According to PET-OMat-S (machine-learned potential), Pt7Au (space group Fm-3m) has a bulk elastic modulus of 234 GPa.
According to PBEsol, Ti2RhSi2 (space group P4/mbm) has a bulk elastic modulus of 183 GPa.
According to MACE-MPA-0 (machine-learned potential), In2Ga3Sb2As3 (space group Imm2) has a bulk elastic modulus of 50 GPa.
At the PBEsol level, CaLu2O4 (space group Fd-3m) shows a bulk elastic modulus of 128 GPa.
At the PBEsol level, chalcopyrite MgSiAs2 (space group I-42d) shows a bulk elastic modulus of 63 GPa.
According to PBEsol, BaSnF4 (space group Amm2) has a bulk elastic modulus of 43 GPa.
At the PET-MAD-S 1.6+D3(BJ) (machine-learned potential) level, HfSnS2Se2 (space group P-3m1) shows a bulk elastic modulus of 41 GPa.
At the PET-OMat-S (machine-learned potential) level, ordered SrAl1.5Ga0.5S2Se2 (space group Pm) shows a bulk elastic modulus of 32 GPa.
At the PBEsol level, LaIr3Pt2 (space group P6/mmm) shows a bulk elastic modulus of 234 GPa.
At the PET-OMAD-S (machine-learned potential) level, RhIrCu4 (space group P4/mmm) shows a bulk elastic modulus of 201 GPa.
According to r²SCAN, Ca2BiSb2 (space group Immm) has a bulk elastic modulus of 45 GPa.
At the PET-MAD-S 1.6 (machine-learned potential) level, SrMgAl4 (space group P6/mmm) shows a bulk elastic modulus of 46 GPa.